1. HfTiMoSi6 (P2, No. 3), substitutional Ta impurity at the Ti site, 1 in 4: DFT (r2SCAN) N(E) within ~0.4 eV of E_F 0.265 states/eV per atom